Calculated properties

When (benzene)(1,3-cyclohexadiene)ruthenium adsorbed on non-crystalline SiO2 with 4.1 surface OH groups per square nanometer (1.45 nm² cell, gas at 10 Pa) is calculated with transition-state theory on optB88-vdW//r2SCAN+rVV10 (remark: not checked against measurements; one patch of a glass that a learned potential made; the slab has a lower form), the lg θeq for molecular adsorption at 250 °C, with no reactions considered is -2.7.
We ran transition-state theory on optB88-vdW//r2SCAN+rVV10 on SiH2Cl2 adsorbed on Si0.5Ge0.5(100)-2×1 surface with one hydrogen atom bonded to each end of every dimer (1.22 nm² cell, gas at 10 Pa) (remark: not checked against measurements; one random arrangement of the alloy) and found that its lg θeq for molecular adsorption at 250 °C, with no reactions considered is -8.6.
We ran transition-state theory on rev-vdW-DF2//r2SCAN+rVV10 on (cyclopentadienyl)tris(dimethylamido)hafnium adsorbed on a full inhibitor layer of iodoethane (bound by EtI → C2H4* + I* + ½ H2; 2.5 per nm²) on clean Ru(0001) (1.57 nm² cell, gas at 10 Pa) (remark: not checked against measurements; with estimated vibrations) and found that its lg θeq for molecular adsorption at 250 °C, with no reactions considered is -8.9.
When dicarbonyl(methylcyclopentadienyl)(nitrosyl)molybdenum adsorbed on a full inhibitor layer of aniline (bound by aniline + OH* → C6H6N* + H2O; 4.5 per nm²) on non-crystalline Al2O3 with 7.2 surface OH groups per square nanometer (1.11 nm² cell, gas at 10 Pa) is calculated with transition-state theory on optB88-vdW//r2SCAN+rVV10 (remark: not checked against measurements; one patch of a glass that a learned potential made; the slab has a lower form; with estimated vibrations), the lg θeq for molecular adsorption at 250 °C, with no reactions considered is -7.5.
We ran transition-state theory on r2SCAN+rVV10 on Hf(NO3)4 adsorbed on amorphous WO3 slab with a surface OH density of 4.1 per nm², modeling the native oxide on tungsten (1.46 nm² cell, gas at 10 Pa) (remark: not checked against measurements; one patch of a glass that a learned potential made) and found that its lg θeq for molecular adsorption at 250 °C, with no reactions considered is -2.3.
We ran transition-state theory on HSE06-D3(BJ)//r2SCAN+rVV10 on TiCl4 adsorbed on a full inhibitor layer of acetic acid (bound by AcOH + NH2* → C2H3O2* + NH3; 4.3 per nm²) on a-Si3N4 with an areal density of 4.3 per nm² for NH2 and 4.3 per nm² for NH (1.16 nm² cell, gas at 10 Pa) (remark: not checked against measurements; one patch of a glass that a learned potential made; the slab has a lower form; with estimated vibrations) and found that its lg θeq for molecular adsorption at 250 °C, with no reactions considered is -2.1.
We ran transition-state theory on ωB97M-V//r2SCAN+rVV10 on tetrakis(dimethylamido)hafnium adsorbed on a full inhibitor layer of benzenethiol (bound by PhSH + OH* → C6H5S* + H2O; 4.2 per nm²), less one molecule per cell, on non-crystalline HfO2 with 6.7 surface OH groups per square nanometer (1.19 nm² cell, gas at 10 Pa) (remark: not checked against measurements; one patch of a glass that a learned potential made; with estimated vibrations) and found that its lg θeq for molecular adsorption at 250 °C, with no reactions considered is -5.8.
When Mo(CO)6 adsorbed on non-crystalline TiO2 with 4.1 surface OH groups per square nanometer (1.46 nm² cell, gas at 10 Pa) is calculated with transition-state theory on rev-vdW-DF2//r2SCAN+rVV10 (remark: not checked against measurements; one patch of a glass that a learned potential made), the lg θeq for molecular adsorption at 250 °C, with no reactions considered is -8.7.